DFT results

Cd3In2Te6 (R3, no. 146) by r²SCAN+rVV10 => total magnetic moment per atom 0.00 Bohr magnetons per atom
CuCd2BSe4 (I-42m, no. 121) by r²SCAN+rVV10 => total magnetic moment per atom 0.00 Bohr magnetons per atom